{"compound": "C2H4 adsorbed on H-terminated Si(110), with one H on each top Si atom", "system": "coverage 0.80 per nm², reacted: C2H5 (with H from the surface, on Si)", "method": "r²SCAN+rVV10", "remark": "not checked against measurements; other products may be lower", "energy of reactive adsorption from the gas phase, negative for exothermic adsorption [eV]": -1.57}
{"compound": "Sn(NMe2)4 adsorbed on α-quartz SiO2(0001) with 9.7 geminal silanols per nm²", "system": "coverage 0.70 per nm², reacted: SnC8H26N4 (with H2 from the surface, on O)", "method": "RPBE-D3//r²SCAN+rVV10", "remark": "the same calculation in r2SCAN+rVV10 missed its lab check; other products may be lower", "energy of reactive adsorption from the gas phase, negative for exothermic adsorption [eV]": -1.63}